Task: estimate the PET-OMat-S (machine-learned potential) result for In2Al2BN5 in R3m (at 6 GPa).
Answer: atomic volume 11.4 Å^3/atom

Task: estimate the r2SCAN result for a two-dimensional crystal of Pb2SSe (remark: doubtful).
Answer: ionisation energy 4.55 eV